compound & symmetry & case & theory & density of states within about 0.2 eV of the Fermi energy [states/eV per atom] & average v_F [10⁵ m/s] \\
\hline
RuNiCuAl & P4mm & +2% strain along the [001] axis, no transverse cell relaxation & DFT-r2SCAN & 0.956 & 2.693 \\